Computed values

We ran r2SCAN with HSE06 band edges on a substitutional lanthanum impurity in Ge (remark: an unsure finite-size correction; not converged with the cell's size; spin-orbit coupling matters here, and is left out; less sure for a partly filled d or f shell; a charge may not be stable; this method missed its lab check) and found that its transition level ε(+/0) measured from the VBM is 0.40 eV, its donor ionization energy (+/0) is 0.36 eV, its acceptor ionization energy (0/-) is 0.41 eV and its transition level ε(0/-) measured down from the CBM is 0.35 eV. When adsorbed SiBr3Cl on Si-terminated C54-TiSi2(111) is calculated with detailed balance with unit sticking on rev-vdW-DF2 (remark: this method missed its lab check on binding energies), the log10 k_des (s⁻¹) at 200 °C is 12.6, the log10 k_des (s⁻¹) at 300 °C is 13.3 and the log10 k_des (s⁻¹) at 400 °C is 13.7. When N-site Ge at the (111) ISF in GaN in F-43m (charge -1) is calculated with r2SCAN, the net atomic charge of Ge from Bader analysis, site nearest the fault plane is -0.82 e, the shortest interatomic distance from Ge at the site adjacent to the fault plane (closest site) is 2.21 Å, the Q_Bader(Ge), far from the fault is -0.77 e and the shortest bond length of Ge in the bulk-like region away from the fault is 2.208 Å. When the second transition state in the aqueous cleavage of the Si-C bond of Si(OH)3-CH2Cl (a cluster model of a low-k film, as made or after a plasma) by OH⁻ (3 further explicit waters, etchant at 1 mol/L, associative path; at this point: Si-C breaks and H transfer) is calculated with ωB97M-V/SMD//B3LYP-D4, the Si-C Wiberg bond order (bond to the leaving group) is 0.17, the central Si atomic charge (IAO) is 1.89 e and the IAO charge on the leaving C is -0.80 e. We ran harmonic transition-state theory on rev-vdW-DF2 on SiCl2* dissociation to SiCl* + Cl* at the (110) surface of molybdenum (remark: this method missed its lab check on barriers; further bonds break past the saddle) and found that its lg(k_fwd/s⁻¹) at 200 °C is 12.5, its lg(k_fwd/s⁻¹) at 300 °C is 12.5, its lg(k_fwd/s⁻¹) at 400 °C is 12.5, its base-10 logarithm of the per-site reverse rate constant in s⁻¹ at 300 °C and unit coverages is 1.2 and its log10 γ at 300 °C, γ = reaction probability per gas-surface collision is 0.0. We ran r2SCAN+rVV10 on the reaction O-H* + Ru(EtCp)2 → O-Ru(EtCp)* + EtCpH (Ru(EtCp)2 = bis(ethylcyclopentadienyl)ruthenium) at a full inhibitor layer of (dimethylamino)trimethylsilane (bound by SiMe3(NMe2) + H* → SiC3H9* + C2H7N; 2.8 per nm²), less one molecule per cell, on amorphous SiO2 surface with an OH density of 4.1 nm⁻² (1.45 nm² cell) (remark: not checked against measurements; one patch of a glass that a learned potential made; the slab has a lower form) and found that its E_TS − E(separated reactants) is 1.69 eV, its barrier height measured from the adsorbed state is 2.45 eV, its reaction energy from the separated reactants to the adsorbed products is 0.62 eV and its reaction energy between isolated reactants and isolated products is 2.05 eV. When the gas-phase dissociative electron attachment e⁻ + Sn(CH2tBu)Cl3 → SnCl3 + CH2tBu⁻ is calculated with B2GP-PLYP-D3(BJ)//ωB97X-D3(BJ) (remark: not checked against measurements), the 0 K thermochemical limit for the reaction is 2.87 eV. We ran r2SCAN+rVV10 on the reaction As-As + H2O → As-OH + H-As of one molecule with one As-As bond in glassy As2Se3 (at one 2.48 Å bond picked as typical, with the attacked As bonded to 2 Se and 1 As, and the leaving As to 2 Se and 1 As at angles of 87° and 88° to the bond, at the transition state) (remark: a learned potential made the glass; other bonds change too) and found that its q_Bader(attacked As) is 0.78 e, its atoms-in-molecules (AIM) net charge of the leaving arsenic is 0.10 e, its Bader charge of the oxygen from the molecule is -1.17 e and its Bader charge of the transferred hydrogen is 0.41 e.